Computed values

| Crystal | Symmetry | System | Theory | Remark | Result | expt. |
|---|---|---|---|---|---|---|
| ordered SnTe1.5S0.5 | Cm, #8 | biaxial ε∥ = -3%, (010) plane | r2SCAN+D3(BJ) | - | density of states within about 0.4 eV of the Fermi level 0.398 states/eV per atom; energy relative to the unstrained cell 8.033 meV/atom; mean in-plane stress, positive in tension -1.354 GPa | - |
| nickel orthogermanate | Fd-3m, #227 | - | r2SCAN meta-GGA | - | hole mass (harmonic mean over directions) 1.516 m_e; largest spin moment on one atom 1.658 μB | ordered moment 2.2 μB (cubic, for Ni, 4.2 K) |
| beta-Si3N4 | P63/m | -1.2% biaxial strain in the (0001) plane | GGA-PBEsol | - | energy relative to the unstrained cell 5.393 meV/atom; mean in-plane stress, positive in tension -6.760 GPa | - |
| Mg3Al2N4 | C2/c, #15 | ε_[100] = +1.2%, uniaxial | r2SCAN0 | - | calculated band gap 5.2 eV | - |
| Pb2HfTiO6 | I4/m, #87 | - | GGA-PBEsol | doubtful | hole mass (harmonic mean over directions) 0.666 m_e | - |
| TiNbN2 | P4/mmm | +1% uniaxial strain along [110], other dimensions held | GGA-PBE | - | mean distance to the nearest neighbour 2.167 Å; shortest distance from Ti to its first shell of neighbours 2.167 Å; longest distance from Ti to its first shell of neighbours 2.192 Å | - |
| Bi2Sb4Te9 | - | two-dimensional (2D) nanosheet, both in-plane lattice constants changed by +2% | HSE06@PBE | - | electron affinity 4.5 eV | - |
| Pt2ZrTiS8 | - | sheet | GGA-PBE | - | electron affinity 5.4 eV | - |
| chromous bromide | P4_2/mnm, #136 | - | r2SCAN meta-GGA | - | largest spin moment on one atom 3.549 μB | - |
| MgCdZn4O6 | Cm, #8 | - | MACE-MPA-0 (machine-learned potential) | - | shear modulus (Hill average) 34.80 GPa; Young's modulus (Hill average) 94.88 GPa | - |
| ordered FeSe0.5Te0.5 | P-3m1, #164 | - | GGA-PBEsol | doubtful: it includes the strain energy of another functional's geometry | energy of formation 0.0 eV/atom | - |
| TaNb3Co8 | R3m | - | PET-OMat-S (machine-learned potential) | - | bulk modulus 207 GPa | - |